Calculated properties

Within HSE06, a (100)-oriented LiO₆RuSr₂ surface (space group No. 87) (10.9 Å thin film) is found to have an ionization potential of 6.26 eV.
a (010)-oriented CuF₄Pb surface (space group No. 12) (11.5 Å thin film) was studied in PBEsol (remark: doubtful: the cells may differ in a second way, such as a distortion that only some of them made, so their differences needn't come from the stated change), where its ionization potential equals 6.86 eV.
The (11-20) surface of SrPtTeO6 (space group P312) (10.5 Å film) was studied in PBEsol, where its ionization potential equals 5.91 eV.
a (100)-oriented O₅TaV surface (space group No. 85) (6.8 Å thin film) was studied in HSE06, where its ionization potential equals 8.55 eV.
Within LDA, the (010) surface of BiAsS3 (space group Pnma) (7.5 Å film) is found to have an ionization potential of 5.06 eV.
Within LDA, a (11-20)-oriented BeS₃Te₂Zn₄ surface (space group No. 160) (7.9 Å thin film) is found to have an ionization potential of 5.60 eV.
Within LDA, a 2D sheet of CaPS₃ is found to have an ionization potential of 7.01 eV.
Within PBEsol, a (100)-oriented Al₂GaIn₂Sb₅ surface (space group No. 119) (4.5 Å thin film) is found to have an ionization potential of 4.84 eV.
Within HISS, a (010)-oriented AlCuSeTe surface (space group No. 9) (4.1 Å thin film) is found to have an ionization potential of 6.65 eV.
A 2D sheet of SSb₄Te₅ (space group No. 8) (3 monolayers) was studied in HSE06+D3 (remark: doubtful), where its ionization potential equals 4.45 eV.
a (010)-oriented GeSiSn₂ surface (space group No. 40) (12.1 Å thick hydrogen-passivated film) was studied in HISS (remark: doubtful: this k-mesh is coarse for a metal), where its ionization potential equals 4.77 eV.
Within SG4, a (11-20)-oriented CdIn₄SSb₄ surface (space group No. 160) (9.1 Å thin film) is found to have an ionization potential of 4.64 eV.
a (110)-oriented Cd₂OSe surface (space group No. 122) (7.9 Å thin film) was studied in LDA, where its ionization potential equals 5.71 eV.
The (010) surface plane of suredaite (PbS₃Sn) (7.8 Å thin film) was studied in PBEsol, where its ionization potential equals 6.06 eV.
Within HSE06, Sn_Ge× in a sheet of F₈Ge₂Sn (33-site supercell) (remark: doubtful) is found to have an ionization potential of 7.66 eV.
Within LDA, a (010)-oriented Al₂As₄Ga₃P surface (space group No. 8) (8.0 Å thin film) is found to have an ionization potential of 5.41 eV.